DFT results

crystal  case  functional  remark  transition-state energy relative to the isolated neutral dangling bond and gas-phase HF [eV]
Ga dangling bond with two Sb and one O back-bond near the Al2O3/Ga-terminated GaSb(001) interface  0.2 Å into the GaSb from interface 1, the upper cation-terminated (001) face of GaSb against Al2O3, total charge 0, reaction: Ga• + HF → Ga-F + H  HSE06  one path at one site in one model; the released atom ends up bonded, not free; an end point may not be fully relaxed; more than one step, with one saddle converged; not checked against measurements  0.73